{"compound": "thermal ALD of Ru on Ru(10-15) from Ru(C6H6)(chd), then HCOOH", "system": "doses: 10 Pa for 2 s then 100 Pa for 10 s, with 5 s purges, chd: 1,3-cyclohexadiene", "method": "a mean-field microkinetic model on rev-vdW-DF2 (worse than guessing on published processes)", "remark": "this model missed its lab check; every site acts as a step edge in the model; the precursor already loosens a ligand as it lands; the model has no sink for the precursor's carbon, so any that stays limits growth; no sign that the precursor is stable; the precursor may go on decomposing, so the real window may end far lower; the film may be impure", "maximum deposition temperature within the ALD window, scanned from 50 to 400 °C [°C]": 300}
{"compound": "Rh(acac)(cod)–purge–H₂O–purge sequence for thermal ALD of Rh on Rh(111)", "system": "doses: 10 Pa for 2 s then 100 Pa for 10 s, with 5 s purges, acac: acetylacetonate, cod: 1,5-cyclooctadiene", "method": "a mean-field microkinetic model on r2SCAN+rVV10//rev-vdW-DF2 (worse than guessing on published processes)", "remark": "this model missed its lab check; the model has no sink for the precursor's carbon, so any that stays limits growth; no sign that the precursor is stable; the slab's lower magnetic state isn't used", "maximum deposition temperature within the ALD window, scanned from 50 to 400 °C [°C]": 400}
{"compound": "thermally driven Mo ALD on the Mo(110) substrate with allyldicarbonyl(cyclopentadienyl)molybdenum dosed first, O₃ second and H₂ third", "system": "doses: 10 Pa for 2 s then 100 Pa for 10 s then 100 Pa for 10 s, with 5 s purges", "method": "a mean-field microkinetic model on RPBE//rev-vdW-DF2 (worse than guessing on published processes)", "remark": "this model missed its lab check; the precursor already loosens a ligand as it lands; the model has no sink for the precursor's carbon, so any that stays limits growth; no sign that the precursor is stable; saturation is unsure, as dense layers rebuild the surface", "maximum deposition temperature within the ALD window, scanned from 50 to 400 °C [°C]": 400}
{"compound": "two-step Ir-on-Ir(111) thermal ALD (pulse order [CpIr(CO)2] → N₂H₄)", "system": "doses: 10 Pa for 2 s then 100 Pa for 10 s, with 5 s purges", "method": "a mean-field microkinetic model on RPBE//rev-vdW-DF2 (worse than guessing on published processes)", "remark": "this model missed its lab check; the precursor already loosens a ligand as it lands; the model has no sink for the precursor's carbon, so any that stays limits growth; no sign that the precursor is stable", "maximum deposition temperature within the ALD window, scanned from 50 to 400 °C [°C]": 400}